CaMg2, (10-10) film, about 11 Å thick by PBE → calculated VBM–CBM gap 0.00 eV
Ga7P4As3 (space group #146), point defect In_Ga (site 1 of 3), 1 out of 14 by PBE → calculated largest spacing between adjacent energy levels near the Fermi level 1.087 eV, calculated HOMO-LUMO gap 1.087 eV
CdZnS2 (space group P3m1), (11-20) surface, 8.0 Å film by AM05 → ionization potential (IP) 6.14 eV
Cu2Co (space group #139) by SevenNet-l3i5 (machine-learned potential) → elastic modulus C44 88.49 GPa